compound & symmetry & system & functional & remark & result \\
\hline
Fr2AsOCl4F & I4mm & -0.8% uniaxial strain along [001] & PBEsol & doubtful: the cell isn't fully relaxed & average volume per atom 28.4 Å^3/atom \\
tetragonal Nb$_{2}$FePtSn$_{2}$ & I-42d & biaxially strained by -1.5% in the (100) plane & PET-OMat-S (machine-learned potential) & - & lowest optical phonon frequency at Γ (imaginary shown as negative) 91.25 cm⁻¹ \\